Within HSE06+D3(BJ), NbSe2H [R3m, No. 160] is found to have an E_f of -0.91 eV per atom.
KMg4SbBi2 [P4/mmm, No. 123] (+2.4% [001] uniaxial strain) was studied in r²SCAN (remark: without LO-TO splitting), where its highest optical phonon frequency at Γ equals 267 cm⁻¹.
Within GGA-PBEsol, Sc2InAlGaN5 [Cm] is found to have an electron effective mass m* of 0.54 m_e.
IrAl [P3m1] (on the lattice of NiAl) was studied in rSCAN, where its N(E) within ~0.2 eV of E_F equals 0.461 states/eV per atom.
KGeO6I [P312, No. 149] (-1.2% [1-100] uniaxial strain) was studied in r2SCAN+D3(BJ), where its min. optical phonon freq. at Γ (imag. as negative) equals 114.5 cm⁻¹, its average high-frequency dielectric constant equals 2.908 and its directionally averaged long-wavelength refractive index equals 1.705.
tetragonal BaO2 [I4/mmm, No. 139] was studied in r²SCAN, where its E_f equals -2.09 eV per atom. In experiments on it, the formation enthalpy is -629.7 kJ/mol, or -2.175 eV/atom (298 K).
GaAl5N6 [P3m1] was studied in DD-RSH-CAM, where its calculated direct gap E_g,dir equals 5.281 eV.
Within SevenNet-l3i5 (machine-learned potential), CuSiAsSe [R3m, No. 160] is found to have an elastic modulus C44 of 20.14 GPa, a Poisson's ratio ν_H in the Hill approximation of 0.335, a v_L (polycrystal) of 4.216 km/s, a polycrystalline transverse sound velocity of 2.099 km/s and a θ_D^el of 252.2 K.